Computed values

HI adsorbed on the (110) facet of Al3Ta with Al as the terminating layer by optB88-vdW//rev-vdW-DF2 (remark: the same calculation in rev-vdW-DF2 missed its lab check on binding energies; some starts fell apart, so it may be short-lived) → ΔG of adsorption at 200 °C and a pressure of 10 Pa, harmonic adsorbate model 0.68 eV, ΔG of adsorption at 300 °C and a pressure of 10 Pa, harmonic adsorbate model 0.89 eV, ΔG of adsorption at 400 °C and a pressure of 10 Pa, harmonic adsorbate model 1.10 eV
H-adsorbed Mo(110) (θ = 1.2 H/nm², initially adsorbate-free surface), removal of one surface atom as Mo(g), 0.84 nm² cell by r2SCAN+rVV10 (remark: not checked against measurements; an upper bound) → energy cost of removal at the easiest site found, with any ligands abstracted from the surface 7.51 eV
dissociation of MoO(NH2)* into MoO* and NH2* on Mo/N-terminated β-Mo2N(001) by rev-vdW-DF2 (remark: this method missed its lab check) → ETS − EIS, with the adsorbed reactant as initial state 1.32 eV
the reaction CHNH* → CNH* + H* on Al-terminated θ-CuAl2(001) by optB88-vdW//rev-vdW-DF2 (remark: the same calculation in rev-vdW-DF2 missed its lab check) → ETS − EIS, with the adsorbed reactant as initial state 1.54 eV
SiBCN (amorphous, 8 at% H, model formula Si28B24N54C8H10), reaction Si-N + NH3 → Si-NH2 + H-N of one molecule with one Si-N bond, at one 1.84 Å bond picked for a low transition state and for a low product, with the attacked Si bonded to 4 N, and the leaving N to 3 Si at angles of 108° and 129° to the bond by rev-vdW-DF2 on r2SCAN+rVV10 geometries (remark: barely checked against measurements; the glass is a bond-switching model; this glass's gap and easiest reactions may be those of defects; probably about 0.2 eV too low, to judge by coupled cluster on molecules) → barrier height ΔE‡ relative to the infinitely separated molecule and glass -0.59 eV, activation energy relative to the molecule's lowest-energy state next to the bond 0.73 eV
OH-terminated amorphous SiO2 (4.1 OH/nm²), reaction O-H* + O-MoOCl3* → (O)2MoOCl2* + HCl (later ligand exchange; following O-H* + MoOCl4 → O-MoOCl3* + HCl; the grafted Mo is bonded to one O and one OH of the surface), 1.45 nm² cell by r2SCAN+rVV10 (remark: one patch of a glass that a learned potential made) → Bader charge of reacting O (TS) -1.44 e, Bader charge of reacting H (TS) 0.58 e, Bader charge of reacting Mo (TS) 2.59 e, Bader charge of reacting Cl (TS) -0.67 e
O adatom on Ni(111) by rev-vdW-DF2 → q_ads (Bader) -0.85 e, work-function difference between the surface with and without the adsorbate, one adsorbate per 0.85 nm² 0.17 eV, upper end of the adsorbate's harmonic vibrational spectrum 496 cm-1
the fourth transition state in the aqueous cleavage of the Si-O bond of Si(OH)3-OSn(OH)3 (a cluster model of a silicate of Sn) by H3PO4, 3 further explicit waters, etchant at 1 mol/L, associative path; at this point: H transfer by B3LYP-D4/C-PCM → interatomic distance r(Si-O) for the bond to the departing group 1.728 Å, abs(ν_imag) 555 cm-1
Cl-terminated Si(001)-(2×1), reaction Si2H6(g) + Cl* → SiH3* + SiH3Cl(g) (exchange with a surface group; the two bonds swap partners) at a surface Ge atom next to Si, 2.36 nm² cell by transition-state theory on rev-vdW-DF2//r2SCAN+rVV10 (remark: not checked against measurements) → base-10 logarithm of the per-site rate (s⁻¹, per free site) of barrier crossing from the gas at 1 Torr and 400 °C -12.6, base-10 logarithm of the per-site rate (s⁻¹, per free site) of barrier crossing from the gas at 1 Torr and 600 °C -9.4, base-10 logarithm of the per-site rate (s⁻¹, per free site) of barrier crossing from the gas at 1 Torr and 800 °C -7.3, base-10 logarithm of the per-site rate (s⁻¹, per free site) of barrier crossing from the gas at 1 Torr and 1000 °C -5.8, log10(k/s⁻¹) from the adsorbed state at 400 °C -4.2
Ruddlesden-Popper-type Sr2HfO4, (001) film at +2% biaxial strain, space group P42/ncm by DFT-PBEsol (remark: not checked against measurements) → elastic strain energy relative to the stress-free state 59.7 meV per formula unit, average in-plane stress (tensile positive) 4.4 GPa
β-Si3N4(0001) surface terminated with 6.0 NH2 and 6.0 NH per nm², band of the scissor of NH2 bonded to Si (2 modes per cell) at the reacting site after the step N-H* + HfCp(NMe2)3 → N-Hf(C5H5)(NMe2)2* + HNMe2, 1.5 nm² cell by rev-vdW-DF2 (remark: such values missed their lab check in r2SCAN+rVV10; the product may have lower forms) → intensity-weighted band center in the harmonic approximation 1492 cm-1
zinc-blende InAs in F-43m, No. 216, manganese incorporated on the indium sublattice by r2SCAN+rVV10 → net atomic charge of Mn from Bader analysis, defect charge state 0 0.95 e, net atomic charge of Mn from Bader analysis, defect charge state -1 0.95 e
reaction of adsorbed RuF with adsorbed H to give adsorbed Ru and adsorbed HF on the (0001) surface of ruthenium by rev-vdW-DF2 (remark: the saddle is only one stage's, and another may be higher; DFT didn't follow the whole path) → transition-state Ru–F bond length for the bond being broken 2.10 Å, F-H bond length in the transition state (forming bond) 1.29 Å, ν_imag of the transition state (magnitude, slab frozen) 1145 cm-1, transition-state net Bader charge of the adsorbate -0.11 e, ZPE difference between transition state and initial state -0.09 eV
reaction IrCp(CO)2* + O* → IrCp(CO)* + CO2* on Ir(111) by harmonic transition-state theory on rev-vdW-DF2 (remark: this method missed its lab check on barriers; only an estimate, as no saddle converged) → log10 of the forward reaction rate per site in s⁻¹ at unit coverages and 200 °C 4.7, log10 of the forward reaction rate per site in s⁻¹ at unit coverages and 300 °C 6.3, log10 of the forward reaction rate per site in s⁻¹ at unit coverages and 400 °C 7.4
lone bismuth adatom on suspended monolayer 1H-WSe2 with a tungsten monovacancy, where it lands from below by r2SCAN+rVV10 (remark: this method missed its lab check) → out-of-plane position relative to the sheet centre plane -2.84 Å
unsupported (100) nanosheet comprising 8 cationic layers of t-HfO2 (P42/nmc), indexed on a 3.6 × 3.6 × 5.2 Å cell, with 3 × (O replaced by 2 F) on each face per 37 Å² cell by r2SCAN+rVV10 (remark: not checked against measurements; it may have no barrier to the lower form; only metastable) → effective coordination number CN_eff for cation plane 1, starting from the termination with the higher vacuum level 5.8, effective coordination number CN_eff for cation plane 2, starting from the termination with the higher vacuum level 6.7, effective coordination number CN_eff for cation plane 3, starting from the termination with the higher vacuum level 6.6, effective coordination number CN_eff for cation plane 4, starting from the termination with the higher vacuum level 6.7, effective coordination number CN_eff for cation plane 5, starting from the termination with the higher vacuum level 6.8, effective coordination number CN_eff for cation plane 6, starting from the termination with the higher vacuum level 7.1
hydroxylated monoclinic ZrO2(-111), with 4.5 bridging OH per nm², reaction [C2H3O2]* + Hf(NMe2)4 → NMe2* + [C2H3O2]Hf(NMe2)3* (Hf(NMe2)4 = tetrakis(dimethylamido)hafnium) at a full inhibitor layer of acetic acid (bound by AcOH + OH* → C2H3O2* + H2O; 4.5 per nm²), less one molecule per cell,, 1.33 nm² cell by ωB97M-V//r2SCAN+rVV10 (remark: not checked against measurements; in the adsorbed product the ligand only bridges to the surface) → ΔE, separated reactants → adsorbed products -0.87 eV
anatase TiO2 supercell of 8 formula units with 2 Ti replaced by Ga and 1 O vacancy, lowest arrangement found, stress-free, space group C2/m by r2SCAN+rVV10 (remark: not checked against measurements; the anatase cell is probably only metastable) → min. lattice const. 3.590 Å, middle value of the three lattice constants 3.835 Å, maximum cell edge length, max(a, b, c) 10.115 Å, volume per formula unit 34.65 Å³, largest displacement magnitude u_max from ideal positions 1.24 Å
wurtzite AlN with Gd on 16.7% of the cation sites, stress-free, one quasi-random Al40Gd8N48 cell by DFT-PBEsol (remark: the same calculation in r2SCAN+rVV10 missed its lab check) → ion-clamped dielectric constant perpendicular to c 5.29, high-frequency dielectric constant parallel to the c axis 5.44
amorphous In-Ga-Zn oxide (In:Ga:Zn = 3:1:2), Zn atom (bonded to 4 O; 3.82 Å from the defect) at interstitial H (charge -1; as a hydroxyl; nearest metals In at 2.6 Å, In at 2.6 Å, Ga at 2.7 Å, Zn at 2.8 Å and In at 3.1 Å) by DFT-r2SCAN (remark: such values missed their lab check; a learned potential made the glass; it may ionize in a larger cell; metals trap two of the electrons, and in HSE06 such forms are almost never as stable as charge +1) → ⁶⁷Zn quadrupole coupling C_Q (eQV_zz/h) 21.3 MHz, quadrupolar asymmetry 0.51
gaseous Te(SiMe3)2⁺, doublet, cation of: bis(trimethylsilyl)tellurium by ωB97X-D3(BJ) → ZPE correction 6.136 eV
reaction 13/15 Al3Ta(s) + TaF5(g) → 14/15 Ta2Al(s) + 5/3 AlF3(s) by rev-vdW-DF2 (remark: this method missed its lab check, putting depositions too far uphill) → reaction energy without zero-point or thermal corrections -5.19 eV, reaction free energy at 200 °C with each gas at 1 bar -3.97 eV, reaction free energy at 300 °C with each gas at 1 bar -3.73 eV, reaction free energy at 400 °C with each gas at 1 bar -3.49 eV
diamond-cubic Ge in Fd-3m, No. 227, hydrogen interstitial, net spin 0 μB at charge +1 and 1 μB at charge 0 by HISS (remark: one charge is never the lowest (negative U); this method missed its lab check) → donor level (1+/0) above Ev 0.90 eV, donor level (1+/0) below Ec 0.16 eV
gaseous RhF5 by PBE0-D3(BJ) → shortest Rh-F distance from centre to ligand 1.793 Å, longest center-to-ligand Rh-F distance 1.846 Å, q(Rh) from IAO population analysis, central atom 2.06 e, Bader partial charge on the central rhodium atom 2.27 e